We ran PET-OMAD-S (machine-learned potential) on HfZr2CN2 (space group Imm2) (remark: without LO-TO splitting) and found that its top zone-centre optical mode is 606 1/cm.
When Sn2PtS3Te3 (space group No. 156) is calculated with rVV10, the C33 is 32.18 GPa, the C44 is 10.50 GPa and the ν_H is 0.339.
When K2NaLiZn2Se4 (space group No. 21) is calculated with PET-OMAD-S (machine-learned potential), the heat of formation is -0.96 eV atom⁻¹.
When SrGdO4 (space group No. 8) is calculated with GGA-PBEsol, the volume is 14.7 Å³/atom.
We ran r²SCAN on RaSnO3 (space group No. 221) and found that its volume is 14.6 Å³/atom.
When HfTa2Zr3N6 (space group P-6m2) is calculated with HISS, the volume is 11.2 Å³/atom.
When Ba2AlTaO6 (space group No. 123) is calculated with r²SCAN, the shear modulus (VRH average) is 117.5 GPa, the polycrystalline Young's modulus (Hill) is 288.0 GPa, the C11 is 342.1 GPa, the C12 is 110.9 GPa and the C13 is 110.8 GPa.
We ran PET-OMat-S (machine-learned potential) on GaAl3N3As (space group No. 6) (+1.6% [100] uniaxial strain) and found that its elastic strain energy is 2.407 meV/atom and its uniaxial tensile stress (negative in compression) is 3.685 GPa.
We ran GGA-PBEsol on Ba2CuO2F (space group No. 166) ((0001) in-plane biaxial strain of +2%, no out-of-plane cell relaxation) and found that its elastic strain energy is 6.779 meV/atom and its mean in-plane stress σ_∥ (positive = tensile) is 2.468 GPa.
We ran GGA-PBEsol on Zn7S5Te2 (space group No. 160) and found that its volume is 21.6 Å³/atom.
We ran HSE on RuRh2Ag (space group No. 123) and found that its calculated E_g is 0.00 eV.
We ran GGA-PBEsol on CSi11 (space group P-4m2) (remark: without LO-TO splitting) and found that its top zone-centre optical mode is 548 1/cm.
We ran WC on Nb3Cr (space group No. 123) and found that its average DOS within approximately ±0.2 eV of the Fermi level is 1.110 states/eV per atom and its average Fermi velocity is 4.626 10⁵ m/s.
We ran r²SCAN on SiGeO4 (space group No. 1) (+1% biaxial strain parallel to (100)) and found that its a is 4.907 Å, its b-axis lattice constant is 7.466 Å, its unit cell dimension c is 7.508 Å, its mass per unit volume is 3.446 g/cm3, its mean nearest-neighbor separation is 1.652 Å and its min. Ge–1NN distance is 1.728 Å.
When RuNi2Ge4 (space group R-3m) is calculated with MACE-MPA-0 (machine-learned potential) (remark: without LO-TO splitting), the top zone-centre optical mode is 230 1/cm.
We ran PBEsol+D4 on Hg3Ga3Te2SeI3 (space group P31m) and found that its heat of formation is -0.40 eV atom⁻¹.
We ran PET-OMat-S (machine-learned potential) on Cu2HgBrCl2I (space group No. 1) (+0.8% biaxial strain parallel to (001)) and found that its volume is 28.8 Å³/atom.
When Li2MgSnSe4 (space group No. 10) is calculated with r²SCAN (remark: without LO-TO splitting), the top zone-centre optical mode is 308 1/cm.
When Ta3NbN4O4 (space group No. 1) is calculated with r²SCAN, the total (electronic + ionic) dielectric constant is 26.3.
We ran r²SCAN on Y2Hf3TiIr4 (space group No. 21) and found that its heat of formation is -0.89 eV atom⁻¹.
When IrCo3Si4 (space group R3) is calculated with PET-OMAD-S (machine-learned potential), the bulk modulus is 233 GPa.
When MoGaOI4 (space group No. 5) is calculated with LC-ωPBE, the calculated E_g is 3.89 eV.
We ran r²SCAN+SOC on FeSc3N (space group No. 221) and found that its average DOS within approximately ±0.2 eV of the Fermi level is 0.683 states/eV per atom, its maximum local spin moment is 2.797 μB and its magnitude of the largest atomic orbital magnetic moment is 0.055 μB.
When Sn4Si3C (space group P3m1) (+2.25% biaxial strain in the (0001) plane) is calculated with r²SCAN, the lowest ω_opt(Γ) (< 0 if imaginary) is 47.14 1/cm.